sapphire (aluminium oxide), aluminum-site potassium, off-centre K configuration, q = -2, n<sub>def</sub> = 1 × 10^20 cm^-3, phonon–electron scattering omitted, directional avg. | HSE06 (partly with r²SCAN force constants) + T-matrix and Boltzmann transport (remark: the same calculation in r2SCAN missed its lab check on dopants that give free carriers; the defect's scattering is probably a little low) | lattice thermal conductivity at 200 K 46.9 W/(m K) | lattice thermal conductivity at 400 K 20.9 W/(m K) | lattice thermal conductivity at 600 K 14.3 W/(m K)